First-principles data

We ran DFT-HSE06 on CsAgUSe3 (Cmcm) and found that its calculated minimum direct band gap is 2.04 eV. We ran DFT-r2SCAN on SrAlH5 (#57) and found that its nearest-neighbour Al–H distance is 1.64 Å and its nearest-neighbour Sr–H distance is 2.40 Å. When Ce2PuTaN5 (#36) is calculated with DFT-r2SCAN, the calculated SOC-corrected band gap is 0.00 eV. We ran DFT-r2SCAN on 119Sn Mössbauer spectroscopy of Au6Ga2Sn (#12) and found that its Sn IS vs. CaSnO3 or SnO2 is 2.11 mm/s, its quadrupolar splitting for Sn is -1.48 mm/s, its zz component of the Sn electric-field-gradient tensor in its principal axis system is 17.7 ×10²¹ V/m² and its EFG asymmetry (Sn) is 0.21. When CaYPd4In2 (#187) is calculated with DFT-r2SCAN, the L* is 75, the CIELAB a* is 8, the CIELAB b* is 5 and the C* value in CIELAB color space is 10. When Pt5GaSb (#123) is calculated with DFT-HSE06, the calculated bandgap energy is 0.00 eV. We ran DFT-r2SCAN on SrFeRuGe2 (#119) and found that its formation energy is -0.40 eV per atom. When Na4CrSbO6 (#5) is calculated with r2SCAN+U, the slope of Eg versus pressure is 36.3 meV/GPa, the calculated hydrostatic deformation potential of the gap (dE_g/dlnV) is -3.67 eV, the calculated volume deformation potential of the minimum direct band gap is -3.69 eV, the volume dependence of the magnetic moment, ∂ln m/∂ln V is 0.11 and the bulk modulus is 101 GPa.